RuAl in Pm-3m, #221, unsupported (100) film with a thickness of 0.75 nm, made, ordered array of 5.6 hydrogen adatoms per nm² on the upper face of 5 atomic layers ending in aluminum on both sides
functional: r²SCAN
adsorption height of H relative to the highest film atom: 1.60 Å
shortest H–Al adsorbate–substrate distance: 1.60 Å

Rh in Fm-3m, #225, unsupported (100) film with a thickness of 1.14 nm, made, 6-atomic-layer slab, ordered H adsorption on the top side at a coverage of 6.9 × 10¹⁴ atoms/cm²
functional: r²SCAN
adsorption height of H relative to the highest film atom: 1.13 Å
shortest H–Rh adsorbate–substrate distance: 1.75 Å